Simulation summary

We ran PBEsol on Sb substituting for Se (SbSe) in a sheet of platinum diselenide (PtSe$_2$) (with 7.14% antimony) and found that its vertical distance between the top and bottom atoms is 2.877 Å, its average distance from the dopant site to its 3 nearest neighbors is 2.645 Å and its ΔA$_{atom}$/A$_{atom}$ is 0.269 %.
When a neutral vacancy on the Te sublattice (VTe) (next to 4 Te and 2 Y) in a sheet of LaYTe$_6$ (32-atom simulation cell) is calculated with PBEsol, the vertical distance between the top and bottom atoms is 9.283 Å, the average outward movement of the atoms coordinating the defect site is 0.015 Å and the largest displacement magnitude among host-lattice atoms is 0.110 Å.
We ran PBEsol on a neutral Mg vacancy in a sheet of CaMg2I6 (27-atom cell) and found that its vertical distance between the top and bottom atoms is 4.332 Å, its average outward movement of the atoms coordinating the defect site is -0.099 Å and its largest displacement magnitude among host-lattice atoms is 2.026 Å.
When a neutral vacancy on the Ge sublattice (VGe) in a sheet of GeSSe (48-atom simulation cell) is calculated with PBE, the vertical distance between the top and bottom atoms is 3.994 Å, the average outward movement of the atoms coordinating the defect site is -0.025 Å and the largest displacement magnitude among host-lattice atoms is 1.179 Å.
When a neutral Te vacancy (next to 2 Bi and 1 Sb) in a sheet of BiSbTe3 (20-atom cell) is calculated with PBEsol, the vertical distance between the top and bottom atoms is 7.389 Å, the average outward movement of the atoms coordinating the defect site is -0.086 Å and the largest displacement magnitude among host-lattice atoms is 0.250 Å.
We ran PBEsol on Sb substituting for Se (SbSe) (3-fold site) in a sheet of bismuth triselenide (Bi$_2$Se$_3$) (with 16.7% antimony) and found that its vertical distance between the top and bottom atoms is 7.404 Å, its average distance from the dopant site to its 3 nearest neighbors is 3.053 Å and its ΔA$_{atom}$/A$_{atom}$ is -0.915 %.
We ran PBE on a neutral vacancy on the Te sublattice (VTe) (site 4 of 6) in a sheet of Bi$_3$SbTe$_6$ (20-atom simulation cell) and found that its vertical distance between the top and bottom atoms is 7.501 Å, its average outward movement of the atoms coordinating the defect site is -0.127 Å and its largest displacement magnitude among host-lattice atoms is 0.296 Å.
When a neutral vacancy on the Sn sublattice (VSn) (site 2 of 2) in a sheet of Sn$_3$PbO$_4$ (32-atom simulation cell) is calculated with PBEsol, the vertical distance between the top and bottom atoms is 2.974 Å, the average outward movement of the atoms coordinating the defect site is 0.088 Å and the largest displacement magnitude among host-lattice atoms is 1.116 Å.
When a neutral vacancy on the Te sublattice (VTe) in a sheet of WSeTe (36-atom simulation cell) is calculated with r2SCAN, the vertical distance between the top and bottom atoms is 3.723 Å, the average outward movement of the atoms coordinating the defect site is -0.105 Å and the largest displacement magnitude among host-lattice atoms is 0.232 Å.
We ran PBEsol on a neutral vacancy on the S sublattice (VS) in a sheet of Al$_2$SeS (36-atom simulation cell) and found that its vertical distance between the top and bottom atoms is 5.085 Å, its average outward movement of the atoms coordinating the defect site is -0.214 Å and its largest displacement magnitude among host-lattice atoms is 0.254 Å.
We ran r2SCAN+D3(BJ) on a sheet of alpha-HgI2 [P42/nmc] (2 layers) (remark: doubtful) and found that its vertical distance between the top and bottom atoms is 9.933 Å.
When neutral Se on the S site (SeS) in a sheet of Ga$_2$SeS (48-atom simulation cell) is calculated with PBE, the vertical distance between the top and bottom atoms is 3.429 Å, the average outward movement of the atoms coordinating the defect site is -0.004 Å and the largest displacement magnitude among host-lattice atoms is 0.068 Å.